First-principles data

| Crystal | Symmetry | Case | Method | Result |
|---|---|---|---|---|
| intermetallic Ru3Ir2Co | P-3m1, #164 | (10-10) slab, slab thickness = 4.6 Å | LDA | density of states within about 0.2 eV of the Fermi level 1.668 states/eV per atom; spin polarisation near the Fermi level 6.60 %; largest spin moment on one atom 1.474 μB |
| WAs | I41md | - | GGA-PBEsol | density of states within about 0.2 eV of the Fermi level 0.631 states/eV per atom; mean Fermi velocity 4.094 10⁵ m/s |
| intermetallic BaPdCuGa | R3m, #160 | - | WC | density of states within about 0.2 eV of the Fermi level 0.624 states/eV per atom; mean Fermi velocity 5.024 10⁵ m/s |
| intermetallic VCr2 | I4/mmm, #139 | - | HISS | density of states within about 0.2 eV of the Fermi level 0.387 states/eV per atom; mean Fermi velocity 6.666 10⁵ m/s |
| intermetallic Pt8PdCu2 | C2/m, #12 | (100) slab, slab thickness = 13.4 Å | r2SCAN+rVV10 | density of states within about 0.2 eV of the Fermi level 1.260 states/eV per atom |
| intermetallic Cr2Co | I4/mmm, #139 | (101) slab, slab thickness = 9.4 Å | LDA | density of states within about 0.2 eV of the Fermi level 1.298 states/eV per atom |
| tantalum sulfide TaS5 | P21/m, #11 | 2D sheet, 1 layer thick | rVV10 | density of states within about 0.2 eV of the Fermi level 0.310 states/eV per atom |
| yttrium germanide YGe | Pnma, #62 | (100) slab, slab thickness = 15.8 Å | GGA-PBEsol | density of states within about 0.2 eV of the Fermi level 0.637 states/eV per atom |
| Be2Hf | P6/mmm | (11-20) surface, 3.8 Å film | r²SCAN | density of states within about 0.2 eV of the Fermi level 1.005 states/eV per atom |
| intermetallic V3Ga2 | P4/mbm, #127 | (100) slab, slab thickness = 6.5 Å | r2SCAN+SOC | density of states within about 0.2 eV of the Fermi level 0.935 states/eV per atom |
| Hf6GaSb2 | P-62m | (10-10) surface, 13.0 Å film | r²SCAN | density of states within about 0.2 eV of the Fermi level 0.829 states/eV per atom |
| HfZrAsP | R3m, #160 | - | HSE | density of states within about 0.2 eV of the Fermi level 0.083 states/eV per atom |